Computed values

Calculations on BaPbNb2N2O4 (I4mm) with DFT-PBEsol yield an E$_f$ of -1.94 eV per atom.

With DFT (r2SCAN), we obtain for BeHgS2 (Pmn21) an E$_f$ of -0.64 eV per atom.

Calculations on Au2ZnSiO4 (I-4) with hybrid DFT (HSE06) yield an E$_f$ of -1.14 eV per atom.

With rMS-RPBEl, we obtain for Rh$_6$ZnGaSn$_4$ (P6/mmm) (remark: doubtful: it includes the strain energy of another functional's geometry) an E$_f$ of -0.39 eV per atom.

With DFT (LDA), we obtain for ordered Al$_{0.25}$In$_{0.75}$Te$_2$ (Cm) (remark: doubtful: it includes the strain energy of another functional's geometry) an E$_f$ of -0.19 eV per atom.

Calculations on CsLaIn$_2$Br$_6$ (R3) with hybrid DFT (HSE06) yield an E$_f$ of -1.62 eV per atom.

With PET-OMAD-S (machine-learned potential), we obtain for PdAgZnIn (F$\bar{4}$3m) an E$_f$ of -0.27 eV per atom.

With vdW-DF, we obtain for MgAgInTe$_3$ (Cm) an E$_f$ of -0.48 eV per atom.